Within DFT-r2SCAN, Co on Ge's site in diamond-cubic Ge [Fd-3m] (net spin 0 μB at charge +1 and 1 μB at charge 0) (remark: may be a broken-symmetry spin state; one charge would lose its carrier to a band; this level is far from its measurements; this method missed its lab check) is found to have a transition level ε(+/0) measured from the VBM of -0.27 eV and a donor ionization energy (+/0) of 0.71 eV. Measurements on Ge (Fd-3m) find a defect level above the valence band of 0.086 eV (single crystal, for Co, donor, +/0, substitutional, apparent activation energy, DLTS) and a defect level below the conduction band of 0.58 eV (for Co, 300 K, donor). Fe on Si's site in Si2N2O [Cmc21] (in its lowest form at each charge) was studied in DD-r2SCAN (remark: not checked against measurements), where its transition level ε(−/2−) measured from the VBM equals 5.70 eV, its pressure coefficient of ε(-1/-2) − E$_{V}$ equals 26 meV/GPa and its rate of change with pressure of E$_{C}$ − E$_{T}$ for the (-1/-2) level equals 38 meV/GPa. The Sb-vacancy pair ($\mathrm{Sb_{Si}}$–$\mathrm{V_{Ge}}$) in zinc-blende Si$_{0.5}$Ge$_{0.5}$ [#216] (an ordered alloy, net spin 1 μB at charge 0 and 0 μB at charge -1) was studied in HISS (remark: the same atoms are lower as another defect; may be a broken-symmetry spin state; it has rearranged away from the named sites; this method missed its lab check), where its acceptor ionization energy (0/−) equals 1.12 eV and its transition level ε(0/−) measured down from the CBM equals 0.24 eV. The vacancy-vacancy pair ($\mathrm{V_{O}}$–$\mathrm{V_{O}}$) in rutile GeO$_{2}$ [#136] (in its lowest form at each charge) was studied in DFT-HSE06 (remark: not checked against measurements), where its transition level ε(2+/+) measured from the VBM equals 3.03 eV, its pressure coefficient of ε(+2/+1) − E$_{V}$ equals 15 meV/GPa and its rate of change with pressure of E$_{C}$ − E$_{T}$ for the (+2/+1) level equals 38 meV/GPa.